Simulation summary

Within r²SCAN, the As–N complex, with As substituting for Si and N sitting off-center in the Ni vacancy, in nickel monosilicide (NiSi) (space group Pnma) (MnP-type structure, 96-site supercell, pair separation 4.15 Å, lattice-site separation 3.48 Å, no shared host neighbors, N coordinated by 3 Si and 1 Ni) is found to have a change in total relaxation volume on association of the two defects of -0.1 Å3, a maximum host-atom displacement of 0.39 angstrom, a net Bader charge of arsenic of -0.11 e, a nearest As–Ni separation of 2.31 angstrom, an off-centre shift of arsenic relative to its lattice site of 0.04 angstrom and a net Bader charge of nitrogen of -2.19 e.
The defect pair of ruthenium and off-center oxygen, each replacing one iridium atom, in iridium (Ir) (space group Fm-3m) (cell with 108 lattice sites, actual separation 4.30 Å, nominal site separation 4.72 Å, 1 bridging host atom, O 3-fold coordinated to Ir) was studied in r²SCAN, where its change in total relaxation volume on association of the two defects equals 0.0 Å3, its maximum host-atom displacement equals 0.11 angstrom, its net Bader charge of ruthenium equals 0.38 e, its nearest Ru–Ir separation equals 2.63 angstrom, its off-centre shift of ruthenium relative to its lattice site equals 0.00 angstrom and its net Bader charge of oxygen equals -0.79 e.
Within r²SCAN, interstitial H paired with Mn substituting for Ru in ruthenium metal (Ru) (space group P6_3/mmc) (separated by 3.55 Å, 2 host atoms adjacent to both, 6 Ru around H, 96-site supercell) is found to have a change in total relaxation volume on association of the two defects of -0.1 Å3, a maximum host-atom displacement of 0.04 angstrom, a net Bader charge of manganese of 0.69 e, a nearest Mn–Ru separation of 2.64 angstrom, an off-centre shift of manganese relative to its lattice site of 0.00 angstrom and a net Bader charge of hydrogen of -0.20 e.
A pair of substitutional Al and Ti atoms on the Mo sublattice of molybdenum (Mo) (space group Im-3m) (108-site cell, d = 2.77 Å (sites 2.73 Å apart), no host neighbours in common) was studied in r²SCAN, where its change in total relaxation volume on association of the two defects equals 0.3 Å3, its maximum host-atom displacement equals 0.04 angstrom, its net Bader charge of aluminum equals 0.91 e, its nearest Al–Mo separation equals 2.76 angstrom, its off-centre shift of aluminum relative to its lattice site equals 0.01 angstrom and its net Bader charge of titanium equals 1.18 e.
Interstitial O paired with Si substituting for Al in ruthenium monoaluminide (RuAl) (space group Pm-3m) (CsCl prototype, 108-site cell, d = 4.46 Å, non-overlapping host neighbour shells, O neighbours: 2 Al + 2 Ru) was studied in r²SCAN, where its change in total relaxation volume on association of the two defects equals 0.0 Å3, its maximum host-atom displacement equals 0.32 angstrom, its net Bader charge of silicon equals 0.63 e, its nearest Si–Ru separation equals 2.51 angstrom, its off-centre shift of silicon relative to its lattice site equals 0.02 angstrom and its net Bader charge of oxygen equals -1.42 e.